With SevenNet-l3i5 (machine-learned potential), we obtain for Au₂AgNaO₂ (Cmme) (superlattice with a 1 + 1 repeat) a bulk modulus of 51 GPa.
Calculations on PtCoSi₂ (P4mm) with PET-OMat-S (machine-learned potential) yield a Voigt–Reuss–Hill shear modulus of 67.70 GPa, an E_Hill of 181.6 GPa, a highest Γ-point phonon frequency of the simulation cell of 388.7 cm-1 and a Voigt-Reuss-Hill Poisson ratio ν_VRH of 0.341.
With SCAN, we obtain for NbNi3 (Pmmn) a D(E) averaged from about 0.4 eV below to about 0.4 eV above EF of 0.614 states/eV per atom.
Calculations on W₂Ta₂TiZr (Pmna) (superlattice with a 2 + 2 repeat) with DFT (PBE) (remark: doubtful) yield a D(E) averaged from about 0.4 eV below to about 0.4 eV above EF of 0.750 states/eV per atom.